Computed values

When the Zn-Sn pair (Zn$_{\mathrm{In}}$–Sn$_{\mathrm{In}}$) in bixbyite indium sesquioxide is calculated with HSE06, the magnetic moment (q = +1) is 1 μB and the magnetic moment (q = 0) is 0 μB. When the vacancy-Mg pair (V$_{\mathrm{O}}$–Mg$_{\mathrm{Al}}$) in theta-aluminium oxide is calculated with HSE06, the magnetic moment (q = +1) is 0 μB and the magnetic moment (q = -1) is 0 μB. When a S-for-O substitution (S$_{\mathrm{O}}$) in monoclinic hafnium dioxide is calculated with HSE06, the magnetic moment (q = +4) is 0 μB, the magnetic moment (q = +2) is 0 μB, the magnetic moment (q = 0) is 0 μB and the magnetic moment (q = -1) is 1 μB. We ran HSE06 on Be on Si's site next to interstitial F in 4H-SiC in P63mc (remark: the host may rearrange around Be_Si–F_i(+1); Be_Si–F_i can rearrange into a lower defect) and found that its magnetic moment (q = +1) is 0 μB.